compound; space group; functional; result
V4Rh4Ga2BiSb; I-4; PET-MAD-S 1.6 (machine-learned potential); "polycrystalline shear modulus in the Voigt-Reuss-Hill approximation 41.75 GPa; Young's modulus (Voigt–Reuss–Hill average) 114.7 GPa; stiffness matrix element C11 202.8 GPa; stiffness matrix element C12 124.6 GPa; stiffness matrix element C13 125.1 GPa; stiffness matrix element C33 211.0 GPa"
tetragonal Hg2GeSiAs4; No. 82; SOGGA; "polycrystalline shear modulus in the Voigt-Reuss-Hill approximation 30.45 GPa; Young's modulus (Voigt–Reuss–Hill average) 79.30 GPa; stiffness matrix element C11 96.32 GPa; stiffness matrix element C12 52.66 GPa; stiffness matrix element C13 54.19 GPa; stiffness matrix element C33 87.62 GPa"
MgZrAg; P63/mmc; PET-MAD-S 1.6 (machine-learned potential); "polycrystalline shear modulus in the Voigt-Reuss-Hill approximation 33.90 GPa; Young's modulus (Voigt–Reuss–Hill average) 88.82 GPa; stiffness matrix element C11 130.0 GPa; stiffness matrix element C12 54.47 GPa; stiffness matrix element C13 45.33 GPa; stiffness matrix element C33 151.6 GPa"
cubic intermetallic AgPtCu4; No. 216; PET-OMAD-S (machine-learned potential); "polycrystalline shear modulus in the Voigt-Reuss-Hill approximation 57.19 GPa; Young's modulus (Voigt–Reuss–Hill average) 154.2 GPa; stiffness matrix element C11 225.0 GPa; stiffness matrix element C12 140.7 GPa; stiffness matrix element C44 70.17 GPa; Poisson's ratio (Hill) 0.348"